When an O atom (neighbours Ga at 1.80 Å (which has 4 O), Zn at 1.87 Å (4 O), Zn at 1.97 Å (4 O)) in low-density a-InGaZnO4 (ρ = 5.53 g/cm³) (quenched, defect-free, sample ID 1, 1 eV broadening applied, energy calibrant: measured ZnO peak) is calculated with r²SCAN with half a core hole (remark: not checked against measurements; a learned potential made the glass), the O K-edge absorption intensity at the top of peak 1 of 3 (as a cross section) is 1.21 Mb, the X-ray absorption cross-section σ at the 2nd of 3 O K-edge peaks is 1.02 Mb and the photoabsorption cross-section σ at the 3rd of 3 O K-edge peaks is 0.59 Mb.